With LAK, we obtain for W$_{4}$Pd$_{5}$Pt$_{3}$ [No. 5] (remark: doubtful: it includes the strain energy of another functional's geometry) a formation energy of -0.05 eV/atom. Calculations on LaAlF6 [Fm-3m] (-2% uniaxial strain along [110]) with AM05 yield a calculated bandgap of 6.61 eV. With DFT-PBEsol, we obtain for Ba$_{2}$FePbO$_{6}$ [No. 123] a total magnetic moment per atom of 0.35 Bohr magnetons per atom. Calculations on Ac$_{2}$HfN$_{2}$Te$_{2}$ [No. 139] with DFT-PBEsol yield a calculated bandgap of 0.59 eV. Calculations on VHf$_{2}$SeS$_{5}$ [No. 8] (P = 1 GPa) with rVV10+SOC yield a N(E) within ~0.2 eV of E$_{F}$ of 0.471 states/eV per atom, a maximum site-projected spin moment of 1.140 μ_B and a highest atom-resolved orbital moment m$_{L}$ in absolute value of 0.023 μ_B. With DFT (LDA), we obtain for Ca2Al2Te5 [P-3m1] (-0.8% biaxial strain in the (0001) plane) a calculated direct gap E$_{g}$,dir of 0.231 eV. With EAM (force field), we obtain for Ag$_{2}$CuAl$_{4}$ [No. 160] (-3% (0001) biaxial strain, out-of-plane dimension fixed) (remark: doubtful: it relaxed to a cell whose proportions differ from the given one's by over 8%) a strain energy E$_{s}$ of 25.70 meV per atom and an average in-plane normal stress (+ tensile, − compressive) of -9.029 GPa. Calculations on CuGe2O5 [P-1] with BLYP+D3(BJ) (remark: doubtful: it includes the strain energy of another functional's geometry) yield a formation energy of -1.24 eV/atom.